Simulation summary

A sheet of Ge$_{3}$S$_{2}$Sb$_{6}$SeTe$_{9}$ was studied in LDA (remark: doubtful: it includes the strain energy of another functional's geometry), where its energy of mixing from GeSb2SeTe3 and GeSb2STe3 as such sheets equals 2.728 meV/atom.
Within PBEsol, a sheet of Ge$_{3}$SSb$_{6}$Se$_{2}$Te$_{9}$ (remark: doubtful: the cell and its end members may not have kept one structure) is found to have an energy of mixing from GeSb2SeTe3 and GeSb2STe3 as such sheets of 1.880 meV/atom.